With HSE06 hybrid DFT, we obtain for N at an interstitial site in bixbyite In$_{2}$O$_{3}$ (No. 206) (charge +1, spin 1, about C1 symmetry, nucleus: O with 4 In at 2.16 to 2.26 Å, 2.78 Å from the atom with the most spin) an atomic p spin population ρ$_{p}$ (PAW sphere) of 0.034 electrons.
Calculations on In on Zn's site next to a vacancy of Zn in wurtzite ZnO (P63mc) (charge 0, spin 1/2, about C1 symmetry, nucleus: O with 3 Zn at 2.00 to 2.01 Å, with the most spin) with HSE06 hybrid DFT yield an atomic p spin population ρ$_{p}$ (PAW sphere) of 0.686 electrons.
Calculations on an O vacancy in sinoite (Si$_{2}$N$_{2}$O) (charge +1, spin 1/2, about Cs symmetry, nucleus: N with 3 Si at 1.70 to 1.75 Å, 1.7 Å from the atom with the most spin, mean of 2 alike) with HSE06 hybrid DFT (remark: this charge is never the stable one) yield an atomic p spin population ρ$_{p}$ (PAW sphere) of 0.033 electrons.
Calculations on Cu at an interstitial site in α-Al$_{2}$O$_{3}$ (No. 167) (charge +2, spin 1/2, about Ci symmetry, nucleus: O with 4 Al at 1.91 to 2.07 Å and 1 Cu at 1.93 Å, 1.93 Å from the atom with the most spin, mean of 4 alike) with HSE06 hybrid DFT yield an atomic p spin population ρ$_{p}$ (PAW sphere) of 0.064 electrons.
Calculations on Zr-site Fe in monoclinic ZrO$_{2}$ (No. 14) (charge 0, spin 2, about C1 symmetry, nucleus: O with 1 Fe at 2.03 Å and 2 Zr at 2.08 to 2.14 Å, 2.03 Å from the atom with the most spin) with HSE06 hybrid DFT (remark: the ground state is unsure) yield an atomic p spin population ρ$_{p}$ (PAW sphere) of 0.130 electrons.
Calculations on Si-site P in hafnon (HfSiO$_{4}$) (charge -2, spin 1/2, about C1 symmetry, nucleus: O with 2 Hf at 1.93 to 2.01 Å, 2.62 Å from the atom with the most spin) with HSE06 hybrid DFT (remark: this charge is never the stable one) yield an atomic p spin population ρ$_{p}$ (PAW sphere) of 0.013 electrons.
Calculations on Si-site Pt in quartz (SiO$_{2}$) (No. 154) (charge 0, spin 1, about C2 symmetry, nucleus: O with 1 Si at 1.62 Å and 1 Pt at 1.87 Å, 1.87 Å from the atom with the most spin, mean of 2 alike) with HSE06 hybrid DFT yield an atomic p spin population ρ$_{p}$ (PAW sphere) of 0.186 electrons.
Calculations on Li on Ga's site in wurtzite GaN (P63mc) (charge +1, spin 3/2, about Cs symmetry, nucleus: N with 3 Ga at 1.91 to 1.92 Å and 1 Li at 1.95 Å, 3.35 Å from the atom with the most spin) with HSE06 hybrid DFT (remark: a lower, rearranged state exists; the ground state is unsure) yield an atomic p spin population ρ$_{p}$ (PAW sphere) of 0.119 electrons.
Calculations on Al on Ti's site in anatase TiO2 (I41/amd) (charge +1, spin 1, about Cs symmetry, nucleus: O with 1 Al at 1.98 Å and 2 Ti at 2.10 to 2.28 Å, with the most spin, mean of 2 alike) with HSE06 hybrid DFT (remark: a lower, rearranged state exists) yield an atomic p spin population ρ$_{p}$ (PAW sphere) of 0.701 electrons.
Calculations on a nitrogen–aluminum divacancy in wurtzite AlN (No. 186) (charge -1, spin 1/2, about Cs symmetry, nucleus: N with 4 Al at 1.85 to 1.91 Å, 1.85 Å from the atom with the most spin, mean of 2 alike, the higher in isotropic coupling's size of 2 such) with HSE06 hybrid DFT yield an atomic p spin population ρ$_{p}$ (PAW sphere) of 0.021 electrons.
Calculations on N-site C adjacent to Si-site Al in beta-Si$_{3}$N$_{4}$ (No. 176) (charge +1, spin 1/2, on the N site with 3 Si at a mean 1.73 Å, about C1 symmetry, nucleus: N with 3 Si at 1.73 to 1.74 Å, 2.79 Å from the atom with the most spin) with HSE06 hybrid DFT yield an atomic p spin population ρ$_{p}$ (PAW sphere) of 0.045 electrons.
With HSE06 hybrid DFT, we obtain for Hf-site Cu in HfZrO$_{4}$ (No. 7) (polar orthorhombic phase, Hf and Zr in alternate (001) planes, charge 0, spin 3/2, about C1 symmetry, nucleus: O with 1 Cu at 2.05 Å, 2 Zr at 2.13 to 2.33 Å and 1 Hf at 2.24 Å, 2.05 Å from the atom with the most spin) (remark: a lower, rearranged state exists) an atomic p spin population ρ$_{p}$ (PAW sphere) of 0.122 electrons.
With HSE06 hybrid DFT, we obtain for Fe on Hf's site in monoclinic HfO2 (P21/c) (charge 0, spin 2, about C1 symmetry, nucleus: O with 1 Fe at 2.02 Å and 2 Hf at 2.06 to 2.12 Å, 2.02 Å from the atom with the most spin) (remark: the ground state is unsure) an atomic p spin population ρ$_{p}$ (PAW sphere) of 0.131 electrons.
With HSE06 hybrid DFT, we obtain for Ga-site Mn in InGaZnO$_{4}$ (No. 10) (Ga and Zn ordered in rows, charge 0, spin 2, about Cs symmetry, nucleus: O with 1 Ga at 1.87 Å, 1 Mn at 1.97 Å and 1 Zn at 1.98 Å, 1.97 Å from the atom with the most spin, mean of 2 alike) an atomic p spin population ρ$_{p}$ (PAW sphere) of 0.029 electrons.
Calculations on O-site N in alpha-quartz GeO$_{2}$ (charge +1, spin 1, about C1 symmetry, nucleus: O with 2 Ge at 1.72 to 1.77 Å, 2.79 Å from the atom with the most spin) with HSE06 hybrid DFT (remark: a lower, rearranged state exists) yield an atomic p spin population ρ$_{p}$ (PAW sphere) of 0.039 electrons.
Calculations on a Ga vacancy adjacent to O-site N in β-Ga$_{2}$O$_{3}$ (No. 12) (charge -1, spin 1/2, on the Ga site with 4 O at a mean 1.84 Å and the O site with 3 Ga at a mean 1.87 Å, about C1 symmetry, nucleus: N with 1 O at 1.34 Å and 2 Ga at 1.93 to 2.12 Å, part of the defect and with the most spin) with HSE06 hybrid DFT (remark: this charge is never the stable one) yield an atomic p spin population ρ$_{p}$ (PAW sphere) of 0.442 electrons.